Within DD-PBE0 on HSE06 geometries, a defect pair of boron on the germanium site and a silicon vacancy in zinc-blende SiGe (an ordered alloy, charge -1, spin 1, about C3v symmetry, nucleus: Ge with 3 Si at 2.42 Å, with the most spin, mean of 3 alike) (remark: the ground state is unsure; the isotropic part lacks core polarization) is found to have an isotropic component of the germanium-73 hyperfine tensor of -98.8 MHz and a ⁷³Ge dipolar hyperfine constant T (A∥ = a_iso + 2T) of -6.04 MHz.